Computed values

With a mean-field microkinetic model on RPBE//rev-vdW-DF2 (worse than guessing on published processes), we obtain for thermal ALD of Mo on Mo(110) from MoCl5, then HCHO (doses: 10 Pa for 2 s then 100 Pa for 10 s, with 5 s purges) (remark: this model missed its lab check; saturation is unsure, as dense layers rebuild the surface; no growth of Mo, with solid C favoured; that may be false, as this functional puts deposition too far uphill) a net areal density of Mo atoms added per cycle at 300 °C of 0.00 atoms/nm².